[vdW-DF2] rhombohedral ZnGeN2 (space group R3m), (11-20) face, 4.8 Å thick: ionisation energy = 5.87 eV